bct Sn(001) surface [I4/mmm, #139], thickness t = 6.7 Å
functional: MGGAC
remark: doubtful
work function: 4.3 eV
lab value: Sn (A5, I41/amd): work function = 4.31 eV (photoelectric)

CsCuCdSeS [C2/m]
functional: r2SCAN
mean electron mass: 0.34 m_e

TiHfZrTaSe8 [Cm, #8]
functional: r2SCAN+D3(BJ)
energy of formation: -1.3 eV/atom

Sc3Au2Al2Zn2 [Cm]
functional: optB86b-vdW
remark: doubtful: it includes the strain energy of another functional's geometry
energy of mixing from Sc3Au2Zn4 and Sc3Au2Al4 in the C2/m structure: -6.096 meV/atom

SrAg4Ge2 [P2/m, #10], neutral O_i, supercell of 28 atoms
functional: BLYP
density of states within about 0.4 eV of the Fermi level: 0.333 states/eV per atom

K2MoO2S2 [C2/c], Sb substituting for S, 1 in 8
functional: SOGGA
remark: doubtful: it includes the strain energy of another functional's geometry
substitution energy: 2.9 eV

Ba4CaTe5 [R-3m]
functional: PBEsol
remark: without LO-TO splitting
top optical phonon: 185 cm-1

AgCu2 [I4/mmm, #139]
functional: r2SCAN+SOC
remark: doubtful: it includes the strain energy of another functional's geometry
energy of formation: 0.1 eV/atom

NiV2O6 [Amm2, #38], N_O (2-fold site), dopant: N, 4.17%
functional: HSE06
remark: doubtful
calculated widest gap near the Fermi level: 1.591 eV

Sc8MnFeAl6 [I4/mmm, #139]
functional: r2SCAN
density of states within about 0.4 eV of the Fermi level: 0.569 states/eV per atom
spin polarisation near the Fermi level: -17.97 %
largest spin moment on one atom: 3.763 μB
energy of mixing from Sc4FeAl3 and Sc4MnAl3 in the P4/mmm structure: -8.808 meV/atom

Pb2HgS2I2 [C2/m, #12]
functional: TM
mean electron mass: 0.40 m_e

WPt3Cu2(101) surface [P4/mmm, #123], thickness t = 10.7 Å
functional: rMS-RPBEl
work function: 4.9 eV

Fr2As3 [Fmmm, #69]
functional: r2SCAN
mean electron mass: 0.46 m_e

CrGaSe3 [Cmc21, #36]
functional: r2SCAN+rVV10
energy of formation: -0.8 eV/atom

Ta2SnO6 [C2/c], Fe substituting for Sn, 1 in 4
functional: PBEsol
net spin moment of the cell: 4 μB
largest spin moment on one atom: 3.268 μB

Ni2VS4 [Imma, #74], Pt_Ni (4-fold site), on 1 of 8 sublattice sites
functional: r2SCAN
remark: doubtful
density of states within about 0.4 eV of the Fermi level: 0.430 states/eV per atom
spin polarisation near the Fermi level: 34.63 %
net spin moment of the cell: 4.957 μB
largest spin moment on one atom: 1.429 μB

HfTa5W6 [C2/m], neutral W vacancy (14-fold site), 24-atom cell, from the pure elements
functional: PBEsol
defect formation energy: 2.9 eV

CaLaNi4In2 [Pmm2]
functional: HSE12
density of states within about 0.4 eV of the Fermi level: 0.438 states/eV per atom

In2S3 [Imm2, #44]
functional: HSE06
calculated smallest direct gap: 1.956 eV
lab value: In2S3 (β, I41/amd): smallest direct gap = 2.03 eV (300 K, optical)

Rh2ZnGe [P4/mmm, #123], Ir_Rh, on 1 of 16 sublattice sites
functional: HSE06
substitution energy: 0.7 eV

CoPt2Al4(0001) surface [R-3m, #166], thickness t = 6.8 Å
functional: HSEsol+SOC
remark: doubtful: the average over energy may be far from the value at the Fermi level itself, and can even change the other way
density of states within about 0.2 eV of the Fermi level: 0.180 states/eV per atom

Mg2CdHgSe4(010) surface [Cm, #8], thickness t = 4.3 Å
functional: r2SCAN
ionization energy: 6.2 eV

CaCu3S3 [R-3, #148], neutral Cu_S, 28-atom supercell, referenced to the pure elements
functional: r2SCAN
defect formation energy: 3.0 eV

BaZnIn6 [P4/mmm, #123]
functional: r2SCAN+D3(BJ)-ATM
density of states within about 0.4 eV of the Fermi level: 0.282 states/eV per atom